Within r²SCAN+U, tetragonal Ca4ZnCoSi4O14 (P-4) is found to have a shear modulus of 36.4 GPa, a Young's modulus of 97.1 GPa, a Poisson ratio of 0.34, a density of 3.37 g/cm³, a hydrostatic bulk modulus of 97.9 GPa and a universal anisotropy index of 0.81.
Within r2SCAN, orthorhombic Cu7Ag (Cmmm) is found to have a shear modulus of 47.4 GPa, a Young's modulus of 129 GPa, a Poisson ratio of 0.36, a density of 9.41 g/cm³, a hydrostatic bulk modulus of 153 GPa and a universal anisotropy index of 2.1.
Within r2SCAN, monoclinic Y4GeAs2Se (P2/m) is found to have a shear modulus of 51.7 GPa, a Young's modulus of 127 GPa, a Poisson ratio of 0.23, a density of 5.50 g/cm³, a hydrostatic bulk modulus of 77.4 GPa and a universal anisotropy index of 0.58.
Within r2SCAN, NbFeIr2 (P4/mmm) is found to have a shear modulus of 133 GPa, a Young's modulus of 342 GPa, a Poisson ratio of 0.29, a density of 15.3 g/cm³, a hydrostatic bulk modulus of 265 GPa and a universal anisotropy index of 0.37.